Simulation summary

* gas-phase dissociative ionization e⁻ + HfPhCl3 → HfPhCl2 + Cl⁺ + 2 e⁻: PBE0-D3(BJ)//ωB97X-D3(BJ) (remark: not checked against measurements) thermochemical threshold at 0 K 18.31 eV
* non-crystalline SiO$_{2}$ with 1 mol of OH per 6 mol of Si (simulation cell Si$_{36}$O$_{75}$H$_{6}$), one Kr atom, at one cell's bottleneck, in a ring of 12 Si and 12 O atoms, centred 2.28 Å from the nearest atom of the undisturbed glass, closest contact Kr to O 2.83 Å: transition-state theory on r2SCAN+rVV10 (remark: not checked against measurements; the glass is a bond-switching model; may hold only below about 10^5 Pa; uncertain by an order of magnitude or more; a real film may be far more permeable) log₁₀ gas permeability in mol·m/(m²·s·Pa), that cell, dilute limit, 25 °C -25.2